r²SCAN+U predicts that VO2 (C2/c) has an effective density of valence states at 300 K of 1.3e+20 per cm³, a distance to the next valence band of its spin of 0.10 eV and a distance to the valence top of the other spin of 2.02 eV.